Computed values

germanium dangling bond with two Ge neighbors and one O neighbor, near the interface between Ge(001) and GeO2, 0.9 Å into the Ge from interface 1, total charge 0, reaction: Ge-H + NH3 → Ge-NH2 + H2
functional: r2SCAN + harmonic transition-state theory
remark: one path at one site in one model; the bonds that change differ from those named; an end point may not be fully relaxed; may include a change elsewhere in the stack; more than one step, with one saddle converged; the path dips below its start; only H's modes are counted; no tunnelling; not checked against measurements
factor by which the forward reaction is faster with hydrogen than with deuterium at 125 °C: 6.8
factor by which the forward reaction is faster with hydrogen than with deuterium at 400 °C: 3.1

silicon dangling bond with two Si neighbors and one O neighbor, near the interface between Si(001) and SiO2, 1.2 Å into the Si from interface 1, total charge 0, reaction: Si-Cl + H2O → Si-OH + HCl
functional: r2SCAN + harmonic transition-state theory
remark: one path at one site in one model; an end point may not be fully relaxed; only H's modes are counted; no tunnelling; not checked against measurements
factor by which the forward reaction is faster with hydrogen than with deuterium at 125 °C: 3.0
factor by which the forward reaction is faster with hydrogen than with deuterium at 400 °C: 2.1